Computed values

At the PET-MAD-S 1.6 (machine-learned potential) level, Cu4SbAs (P4mm, #99) shows a lowest optical phonon at the zone centre (negative if imaginary) of 52.85 cm⁻¹.

At the PET-MAD-S 1.6+D3(BJ) (machine-learned potential) level, SbAuS3 (C2/c, #15) shows a lowest optical phonon at the zone centre (negative if imaginary) of -35.92 cm⁻¹.

According to GFN1-xTB (tight binding), a two-dimensional (2D) nanosheet of C (biaxial strain ε∥ = -2.4%) has a lowest optical phonon at the zone centre (negative if imaginary) of 729.4 cm⁻¹.

At the PET-OMat-S (machine-learned potential) level, CuSc2SiN4 (P-6m2, #187) shows a lowest optical phonon at the zone centre (negative if imaginary) of 110.2 cm⁻¹.

According to optB88-vdW, GeSnN2 (R-3m) has a lowest optical phonon at the zone centre (negative if imaginary) of -160.5 cm⁻¹.

According to DFT-LDA, RbAgF3 (Pm-3m) has a lowest optical phonon at the zone centre (negative if imaginary) of 75.56 cm⁻¹.

At the MACE-MPA-0+D3(BJ) (machine-learned potential) level, Bi4OSe4Te (Cm, #8) shows a lowest optical phonon at the zone centre (negative if imaginary) of 27.40 cm⁻¹.

According to PET-OMat-S (machine-learned potential), NiWMo (P3m1, #156) has a lowest optical phonon at the zone centre (negative if imaginary) of 43.01 cm⁻¹.

According to DFT (PBE), TiO2 (P3221, #154) (+1.6% equibiaxial strain in (0001), other strain components zero) has a lowest optical phonon at the zone centre (negative if imaginary) of 68.37 cm⁻¹.

At the PET-MAD-S 1.6 (machine-learned potential) level, ZrSiN2 (P4/mmm) shows a lowest optical phonon at the zone centre (negative if imaginary) of -448.7 cm⁻¹.

According to MACE-MPA-0 (machine-learned potential), AgCu2Zr (Fm-3m, #225) has a lowest optical phonon at the zone centre (negative if imaginary) of 125.3 cm⁻¹.

At the GFN1-xTB (tight binding) level, rock-salt TiN (Fm-3m, #225) (+3% shear deformation between [001] and [110]) shows a lowest optical phonon at the zone centre (negative if imaginary) of 285.1 cm⁻¹.

According to MACE-MPA-0 (machine-learned potential), FeOsLi2N6 (R-3, #148) has a lowest optical phonon at the zone centre (negative if imaginary) of -146.6 cm⁻¹.

According to DFT (PBEsol), NbTa4C5 (P-6m2, #187) has a lowest optical phonon at the zone centre (negative if imaginary) of 45.66 cm⁻¹.

At the DFT (PBE) level, ZnMgO2 (P-4m2, #115) (+1% equibiaxial strain in (001)) shows a lowest optical phonon at the zone centre (negative if imaginary) of 184.9 cm⁻¹.

According to DFT (PBEsol), GaScAs2O8 (P-4, #81) has a lowest optical phonon at the zone centre (negative if imaginary) of 24.49 cm⁻¹.

According to PET-OMat-S (machine-learned potential), SnTe (R-3m, #166) (lattice fixed to that of GeTe) has a lowest optical phonon at the zone centre (negative if imaginary) of 75.69 cm⁻¹.

At the DFT-LDA level, t-Te ([11-20] axis strained uniaxially by +1.5%) shows a lowest optical phonon at the zone centre (negative if imaginary) of 78.72 cm⁻¹.

According to DFT-LDA, cubic BiK3 ([110] axis strained uniaxially by +2%) has a lowest optical phonon at the zone centre (negative if imaginary) of 56.82 cm⁻¹.

At the rigid-ion Morse (force field) level, TiAl2CaO6 (P4/mmm, #123) shows a lowest optical phonon at the zone centre (negative if imaginary) of -244.1 cm⁻¹.

According to optB88-vdW, α-SnO has a lowest optical phonon at the zone centre (negative if imaginary) of 109.7 cm⁻¹.

According to MACE-MPA-0 (machine-learned potential), ZrSiO4 (Cmmm, #65) (P = 6 GPa) has a lowest optical phonon at the zone centre (negative if imaginary) of 121.0 cm⁻¹.

According to PBEsol+D3, Ga2PAs (P3m1) has a lowest optical phonon at the zone centre (negative if imaginary) of 58.80 cm⁻¹.

According to PET-OMAD-S (machine-learned potential), AuSbTeSe (R3m, #160) has a lowest optical phonon at the zone centre (negative if imaginary) of 84.28 cm⁻¹.